First-principles data

## amorphous In-Ga-Zn oxide (In:Ga:Zn = 1:4:1), O atom (neighbours Ga at 1.84 Å (which has 5 O), Ga at 1.89 Å (5 O), Ga at 2.01 Å (6 O)), defect-free, quenched sample 3, 1 eV broadening, energy scale calibrated to ZnO's measured peak
r²SCAN with a full core hole results
remark: such values missed their lab check; a learned potential made the glass
onset energy of the oxygen K-edge NEXAFS spectrum at the 0.25 Mb level: 532.65 eV
center of gravity of the O K-edge absorption from 528 to 548 eV: 538.91 eV
oxygen K-edge absorption peak energy (1st of 3 peaks): 535.2 eV
O K-edge absorption peak energy (2nd of 3 peaks): 538.1 eV
O K-edge absorption peak energy (3rd of 3 peaks): 539.8 eV

## amorphous-phase In2O3, O atom (neighbours In at 2.12 Å (which has 6 O), In at 2.14 Å (6 O), In at 2.16 Å (5 O)), defect-free, quenched sample 6, 1 eV broadening, energy scale calibrated to ZnO's measured peak
r²SCAN with half a core hole results
remark: such values missed their lab check; a learned potential made the glass
onset energy of the oxygen K-edge NEXAFS spectrum at the 0.25 Mb level: 531.13 eV
center of gravity of the O K-edge absorption from 528 to 548 eV: 537.99 eV
oxygen K-edge absorption peak energy (1st of 2 peaks): 533.2 eV
O K-edge absorption peak energy (2nd of 2 peaks): 538.2 eV

## amorphous Ga-Zn oxide (Ga:Zn = 2:1), O atom (neighbours Ga at 1.84 Å (which has 5 O), Ga at 1.86 Å (4 O), Ga at 1.96 Å (3 O); 2.85 Å from the defect) at an O vacancy (charge 0; the missing O was bonded to 3 Ga; nearest metals Ga at 1.5 Å, Ga at 1.9 Å, Ga at 2.2 Å, Ga at 3.1 Å and Zn at 3.4 Å), 1 eV broadening, energy scale calibrated to ZnO's measured peak
r²SCAN with a full core hole results
remark: such values missed their lab check; a learned potential made the glass; includes a lasting rearrangement of the glass
onset energy of the oxygen K-edge NEXAFS spectrum at the 0.25 Mb level: 532.84 eV
center of gravity of the O K-edge absorption from 528 to 548 eV: 538.77 eV
oxygen K-edge absorption peak energy (1st of 3 peaks): 535.5 eV
O K-edge absorption peak energy (2nd of 3 peaks): 538.6 eV
O K-edge absorption peak energy (3rd of 3 peaks): 544.3 eV

## amorphous InGaZnO_x (In/Ga/Zn molar ratio 4/2/3), O atom (neighbours Zn at 2.03 Å (which has 4 O), Zn at 2.09 Å (4 O), In at 2.10 Å (6 O), In at 2.20 Å (6 O)), defect-free, quenched sample 5, 1 eV broadening, energy scale calibrated to ZnO's measured peak
r²SCAN with a full core hole results
remark: such values missed their lab check; a learned potential made the glass
onset energy of the oxygen K-edge NEXAFS spectrum at the 0.25 Mb level: 531.78 eV
center of gravity of the O K-edge absorption from 528 to 548 eV: 538.24 eV
oxygen K-edge absorption peak energy (1st of 2 peaks): 533.8 eV
O K-edge absorption peak energy (2nd of 2 peaks): 538.2 eV

## amorphous InGaZnO_x (In/Ga/Zn molar ratio 1/3/6), O atom (neighbours Zn at 1.86 Å (which has 4 O), Zn at 1.89 Å (4 O), Zn at 1.89 Å (4 O)), defect-free, quenched sample 7, 1 eV broadening, energy scale calibrated to ZnO's measured peak
r²SCAN with a full core hole results
remark: such values missed their lab check; a learned potential made the glass
onset energy of the oxygen K-edge NEXAFS spectrum at the 0.25 Mb level: 531.74 eV
center of gravity of the O K-edge absorption from 528 to 548 eV: 538.77 eV
oxygen K-edge absorption peak energy (1st of 4 peaks): 533.3 eV
O K-edge absorption peak energy (2nd of 4 peaks): 536.3 eV
O K-edge absorption peak energy (3rd of 4 peaks): 542.3 eV
location of the 4th of 4 maxima in the O K-edge absorption cross-section: 545.5 eV

## amorphous oxide of In and Zn in the atomic ratio 5:1, hydroxyl's O at interstitial H (charge +1)
r²SCAN with half a core hole results
remark: such values missed their lab check; a learned potential made the glass; some sites include a lasting rearrangement of the glass
site-averaged O K-edge XANES onset energy (28 sites, 0.25 Mb cross-section criterion, 1 eV broadening, energy scale aligned with the measured ZnO peak): 533.17 eV
onset energy E_onset of the O K absorption edge at 0.25 Mb (smallest of 28 site values, 1 eV broadening, calibrated against the measured ZnO peak): 532.57 eV
maximum O K-edge absorption onset over 28 sites (cross-section threshold 0.25 Mb, 1 eV broadening, calibrated to the measured ZnO peak): 533.87 eV
site-to-site variation in the oxygen K-edge onset (1σ, 28 sites): 0.34 eV
photon energy at which the O K-edge cross-section first reaches 0.25 Mb, averaged over the 6 sites bonded to 2 In and 1 Zn (1 eV broadening, calibrated to the measured ZnO peak): 533.38 eV
O K-edge onset for O bonded to 3 In (σ = 0.25 Mb, 1 eV broadening, calibrated to expt. ZnO peak, avg. of 17 sites): 533.11 eV

## amorphous oxide of Ga and Zn in the atomic ratio 1:5, O atom (neighbours Ga at 1.87 Å (which has 4 O), Zn at 1.99 Å (4 O), Zn at 2.05 Å (5 O), Zn at 2.06 Å (4 O)), defect-free, quenched sample 5, 1 eV broadening, energy scale calibrated to ZnO's measured peak
r²SCAN with half a core hole results
remark: such values missed their lab check; a learned potential made the glass
onset energy of the oxygen K-edge NEXAFS spectrum at the 0.25 Mb level: 532.39 eV
center of gravity of the O K-edge absorption from 528 to 548 eV: 538.96 eV
oxygen K-edge absorption peak energy (1st of 3 peaks): 537.1 eV
O K-edge absorption peak energy (2nd of 3 peaks): 543.5 eV
O K-edge absorption peak energy (3rd of 3 peaks): 545.8 eV

## amorphous InGaZnO_x (In/Ga/Zn molar ratio 2/2/1), random O atom, defect-free
r²SCAN with half a core hole results
remark: such values missed their lab check; a learned potential made the glass
photon energy at which the O K-edge cross-section first reaches 0.25 Mb, averaged over the 4 sites bonded to 3 In and 1 Ga (1 eV broadening, calibrated to the measured ZnO peak): 531.67 eV
photon energy at which the O K-edge cross-section first reaches 0.25 Mb, averaged over the 6 sites bonded to 3 In and 1 Zn (1 eV broadening, calibrated to the measured ZnO peak): 531.68 eV
photon energy at which the O K-edge cross-section first reaches 0.25 Mb, averaged over the 13 sites bonded to 1 In and 2 Ga (1 eV broadening, calibrated to the measured ZnO peak): 532.36 eV
⟨E_onset⟩ of the O K edge (mean of 3 sites coordinated to 1 In + 2 Ga + 1 Zn, σ_abs = 0.25 Mb, broadening 1 eV, aligned to exp. ZnO peak): 532.55 eV
⟨E_onset⟩ of the O K edge (mean of 8 sites coordinated to 1 In + 1 Ga + 1 Zn, σ_abs = 0.25 Mb, broadening 1 eV, aligned to exp. ZnO peak): 531.71 eV
⟨E_onset⟩ of the O K edge (mean of 3 sites coordinated to 1 In + 1 Ga + 2 Zn, σ_abs = 0.25 Mb, broadening 1 eV, aligned to exp. ZnO peak): 532.43 eV